At the BLYP level, a P<sub>C</sub> center in gamma-CMo (1 in 18) (remark: doubtful: it includes the strain energy of another functional's geometry) shows an energy of substitution of 0.76 eV.
According to DFT (PBEsol), a F<sub>O</sub> center (site 3 of 4) in CaO<sub>7</sub>Ti<sub>2</sub>Zr (C2, #5) (1 in 21) has an energy of substitution of 0.74 eV.
At the HSE06 hybrid DFT level, Na substituting for V in VIr3 (Pm-3m) (1 in 8) shows an energy of substitution of 3.74 eV.
According to HSE06 hybrid DFT, a Cd<sub>Sb</sub> center in Pd<sub>5</sub>SbTi (P4/mmm, #123) (1 in 4) has an energy of substitution of 0.04 eV.
At the MACE-MPA-0 (machine-learned potential) level, a Ga<sub>Hg</sub> center in AsBrHg<sub>3</sub>S<sub>4</sub> (P6<sub>3</sub>mc, #186) (1 in 12) shows an energy of substitution of -0.91 eV.
At the MACE-MPA-0 (machine-learned potential) level, a Zr<sub>V</sub> center in AlCuV (P4/nmm, #129) (1 in 8) shows an energy of substitution of 0.93 eV.
At the HSE06 hybrid DFT level, an Au<sub>Zn</sub> center in Hg<sub>3</sub>S<sub>2</sub>Se<sub>2</sub>Zn (Cmm2, #35) (1 in 4) (remark: doubtful: it includes the strain energy of another functional's geometry) shows an energy of substitution of 2.74 eV.
According to LAK, Hg substituting for Al (next to 2 Ni and 6 Ru) in Ru6NiAl7 (R-3) (1 in 14) (remark: doubtful: it includes the strain energy of another functional's geometry) has an energy of substitution of 4.36 eV.
According to r²SCAN+rVV10, a Pb<sub>In</sub> center in BiGe<sub>2</sub>InTe<sub>5</sub> (P3m1, #156) (1 in 4) has an energy of substitution of 0.04 eV.
At the rev-vdW-DF2 level, an Al<sub>Sn</sub> center (4-fold site) in AgPt<sub>2</sub>Sn<sub>4</sub> (R-3m, #166) (1 in 16) (remark: doubtful: it includes the strain energy of another functional's geometry) shows an energy of substitution of -0.76 eV.
At the SevenNet-l3i5 (machine-learned potential) level, a Lu<sub>Sr</sub> center in orthorhombic CuO<sub>2</sub>Sr (1 in 8) shows an energy of substitution of -1.67 eV.
According to DFT (PBEsol), an In<sub>Ge</sub> center (5-fold site) in Ge<sub>2</sub>Ir<sub>2</sub>Th (Cmme, #67) (1 in 12) has an energy of substitution of 1.70 eV.